Within r²SCAN, diffusion of interstitial H in tungsten monocarbide (WC) (No. 187) (top of the minimum-energy path for diffusion along [001], 1 C in the first coordination shell of H) is found to have a minimum H-C distance of 1.19 angstrom, a distance from H to the nearest ideal C lattice site of 1.16 angstrom and a jump length λ of the hydrogen atom of 2.84 angstrom.
Within r²SCAN, diffusion of interstitial H in zirconium(IV) carbide (ZrC) (No. 225) (at the top of the highest barrier on the 3D diffusion pathway, 4 C and 4 Zr neighboring H) is found to have a minimum H-C distance of 1.85 angstrom, a minimum H-Zr distance of 2.03 angstrom, a distance from H to the nearest ideal C lattice site of 1.85 angstrom and a jump length λ of the hydrogen atom of 0.96 angstrom.
Within r²SCAN, diffusion of interstitial H in hafnium(IV) carbide (HfC) (No. 225) (at the top of the highest barrier on the 3D diffusion pathway, 4 C and 4 Hf neighboring H) is found to have a minimum H-C distance of 1.84 angstrom, a minimum H-Hf distance of 2.00 angstrom, a distance from H to the nearest ideal C lattice site of 1.82 angstrom and a jump length λ of the hydrogen atom of 0.92 angstrom.
One H atom captured by the Mo monovacancy in molybdenum monocarbide (MoC) (No. 187) (hydrogen with 1 C in its first coordination shell) was studied in r²SCAN, where its minimum H-C distance equals 1.15 angstrom, its d(H–nearest occupied ideal C site) equals 1.06 angstrom and its distance from H to the nearest Mo vacancy equals 1.2 angstrom.